We ran TM on Y2BiO2 [I4/mmm] and found that its DOS near EF (about ±0.4 eV) is 0.121 states/eV per atom.
When the (100) surface of ZrAu3 [Pmmn] (thickness t = 7.2 Å) is calculated with PBEsol, the specific surface energy is 1.51 J/m^2.
We ran HISS on a neutral I-site vacancy (VI) (site 1 of 2) in Sc7NiI12 [R-3] (cell size N_atoms = 40) (remark: doubtful) and found that its theoretical largest eigenvalue gap in the neighborhood of the Fermi level is 0.924 eV and its theoretical electronic gap between occupied and empty levels is 0.924 eV.
We ran HSE06 on a neutral P interstitial (P(i)) in ordered AlP0.625Sb0.375 [Amm2] (cell size N_atoms = 32) and found that its theoretical electronic gap between occupied and empty levels is 0.000 eV.
We ran r2SCAN on a neutral Sc-on-Hf antisite defect (ScHf) in Sc2HfRu3 [P4/mmm] (vs. pure elements, 24 atoms/cell) and found that its defect formation energy is 0.75 eV.
When K at the Ca position (KCa) in K2NiF4-type Ca2SiO4 (substituted fraction x = 1/10) is calculated with MS0 (remark: doubtful: the moment doesn't fit the electron count, so bands are partly filled on this k-mesh), the theoretical largest eigenvalue gap in the neighborhood of the Fermi level is 5.096 eV and the theoretical electronic gap between occupied and empty levels is 0.000 eV.
When Ru2Si [C2/m] is calculated with HSE12s, the DOS near EF (about ±0.2 eV) is 0.446 states/eV per atom.
When the (100) surface of Ca6ZnGa [I4/mmm] (thickness t = 7.8 Å) is calculated with HSE06 (remark: doubtful: it includes the strain energy of another functional's geometry), the specific surface energy is 0.56 J/m^2.
When MgZrRhIn [F-43m] is calculated with PBEsol, the ΔHf is -0.49 eV per atom.
We ran r2SCAN on a neutral Ba-site vacancy (VBa) in Ba2MgGa4Al3 [P-4m2] (cell size N_atoms = 30) and found that its average nearest-neighbor outward relaxation at the defect site is -0.050 angstrom and its greatest distance moved by any host atom is 0.101 angstrom.
We ran EAM (force field) on the (110) surface of MoPtPdNi [P4mm] (5.7 Å film) and found that its specific surface energy is 1.99 J/m^2.
We ran PBEsol on Ti substituting for W in Ta2WN3 [P3] (1 in 6) and found that its substitutional energy is -4.39 eV.
When the (010) surface of Mg2AgInS4 [Cm] (thickness t = 4.1 Å) is calculated with HSE06, the VBM depth below vacuum is 6.58 eV.
When Ti5Si [Cmmm] is calculated with r2SCAN, the DOS near EF (about ±0.4 eV) is 1.160 states/eV per atom.
We ran rev-vdW-DF2 on the (111) surface of L12 AgCu3 [Pm-3m] (thickness t = 8.6 Å) and found that its DOS near EF (about ±0.2 eV) is 0.263 states/eV per atom.
When Ta2NbW3 [Cmmm] is calculated with PBEsol, the DOS near EF (about ±0.4 eV) is 0.699 states/eV per atom.
When Pb substituting for Al in MnAl [P4/mmm] (1 in 16) is calculated with BEEF-vdW (remark: doubtful: it includes the strain energy of another functional's geometry), the substitutional energy is 2.80 eV.
When Cu2HgGeS3Te [Cm] is calculated with PBEsol (remark: without LO-TO splitting), the top zone-centre optical mode is 348 cm-1.
We ran AM05 on a neutral Ca-on-Ga antisite (4-fold site) in Ca2Ir4Ga3Sn [P-4m2] (30-atom cell) and found that its DOS near EF (about ±0.4 eV) is 0.401 states/eV per atom.
We ran PBEsol+DMFT on a neutral C-on-N antisite defect (C(N)) (site 1 of 3) in Ta2V2CN3 [P3m1] (cell size N_atoms = 32) and found that its largest long-lived d-shell local moment in the paramagnetic state is 0.439 Bohr magnetons and its largest instantaneous d-electron local moment is 1.786 Bohr magnetons.
We ran r2SCAN on a neutral Zn-site vacancy (VZn) (next to 3 Zn) in Y2PtZn3 [Pmm2] (cell size N_atoms = 24) and found that its average nearest-neighbor outward relaxation at the defect site is 0.010 angstrom and its greatest distance moved by any host atom is 0.129 angstrom.
When a 2D slab of InSbTe3 [Pnma] (4L) is calculated with r2SCAN+D3(BJ), the mean nearest-neighbour distance is 2.806 angstrom, the thickness t measured between outermost atomic centres is 27.63 angstrom and the average spacing between adjacent layers is 7.379 angstrom.
We ran r2SCAN+D3(BJ) on a sheet of Mo4S5Se2Te [Pm] (2 layers) (remark: doubtful) and found that its electron affinity χ is 3.87 eV.
When Se at the Br position (SeBr) in CuAs7PS7Br [P2_1/c] (substituted fraction x = 1/4) is calculated with HSE06+D3(BJ), the substitutional energy is 2.03 eV.